Computed values

r2SCAN+rVV10 predicts that Ag3SbSe2S2 (C2) has a crystal density of 5.70 g/cm^3, an E_compound − E_competing phases of 42 meV/atom and an E_coh per atom of 3.12 eV/atom.